- cubic Y$_4$Bi$_3$Sb (yttrium bismuth antimonide) in Pm$\bar{3}$m: optB88-vdW V/N 30.9 Å3/atom
- HfWMo2N4 in #156, under 10 GPa pressure: DFT (r2SCAN) V/N 10.1 Å3/atom
- tetragonal Ta$_3$Si$_5$ (tantalum silicide) in P4/mmm, at 15 GPa: PET-OMat-S (machine-learned potential) V/N 14.1 Å3/atom
- Zr2Ga3Al3 in I-4m2, -0.8% biaxial strain in the (001) plane: DFT (PBEsol) V/N 16.6 Å3/atom